DFT results

Formula & Symmetry & Functional & Remark & E_form [eV atom⁻¹] \\
\hline
NaHgSbS4 & I-4 & PET-MAD-S 1.6+D3(BJ) (machine-learned potential) & - & -0.48 \\
MnCa2O3 & Immm & r2SCAN meta-GGA & - & -2.76 \\
InNbHf2 & P4/mmm & MACE-MPA-0 (machine-learned potential) & - & -0.15 \\
ordered Mo0.5W0.5O3 & P-1 & r2SCAN meta-GGA & - & -2.19 \\
ordered Mg0.5Hg0.5S & Pmn21 & r2SCAN meta-GGA & - & -0.94 \\
SnCuPdLu & F-43m & TM & - & -0.66 \\
ordered ZnS0.6Te0.4 & R3m & GAM & - & -0.45 \\
HgAcO6I & P312 & SCAN+rVV10 & - & -1.49 \\
Na2KCsTe2 & P-3m1 & DFT (PBEsol) & - & -0.98 \\
AlLiC2O6 & R-3 & WC & doubtful: it includes the strain energy of another functional's geometry & -2.00 \\
Pd2MgCaO6 & Amm2 & DFT (PBEsol) & - & -1.45 \\
RbCsO2Cl & Cm & SOGGA & - & -1.25 \\
VMoTe4 & P-6m2 & rVV10 & - & -0.20 \\
CdAgNaSiO4 & I-4 & SevenNet-l3i5 (machine-learned potential) & - & -1.66 \\
YNi2GeAs & I4mm & rSCAN & doubtful: it includes the strain energy of another functional's geometry & -0.81 \\
BiAuCaSr & F-43m & BEEF-vdW & - & -0.86 \\
bismuth selenide bromide & P21/m & r2SCAN+D3(BJ)-ATM & - & -0.71 \\
Hg2Br3I & Cm & r2SCAN+D3(BJ) & - & -0.70 \\
In2Cu4TiSc & P4/mmm & OFR2 & - & -0.26 \\
ZnKAs & P-6m2 & HSE06 hybrid DFT & - & -0.55 \\
LaAcNa2Se4 & P2/m & r2SCAN+SOC & doubtful: it includes the strain energy of another functional's geometry & -2.01 \\
Al2GaIn2Sb5 & Imm2 & DFT (PBEsol) & - & -0.09 \\
V2NbTa3C6 & P3m1 & DFT (PBEsol) & - & -0.59 \\
In4NAs3 & Pmm2 & r2SCAN+D3(BJ)-ATM+SOC & - & -0.20 \\